low-density a-InGaZnO4 (ρ = 5.24 g/cm³), O atom (neighbours Ga at 1.87 Å (which has 4 O), Zn at 1.90 Å (4 O), Zn at 1.91 Å (4 O)), melt-quench model no. 4, without defects, 1 eV smearing, energy calibration from the experimental ZnO peak position
functional: LAK with a full core hole on r2SCAN geometries
remark: not checked against measurements; a learned potential made the glass
O K-edge XAS peak cross-section (1st of 4 peaks): 0.91 Mb
X-ray absorption cross-section σ at the 2nd of 4 O K-edge peaks: 0.95 Mb
O K-edge NEXAFS cross section at the 3rd of 4 maxima: 0.48 Mb
O K-edge absorption cross section at the 4th of 4 peaks: 0.37 Mb